First-principles data

HSE06 predicts that the calcium iridium nitride Ca₂IrN₂ [I4/mmm] has a max abs(m) in Ir atomic spheres of 0.30 Bohr magnetons. HSE06 predicts that Sr₂NdCu₂GaO₇ [Ima2] (remark: 4f moments left out) has a max abs(m) in Cu atomic spheres of 0.68 Bohr magnetons.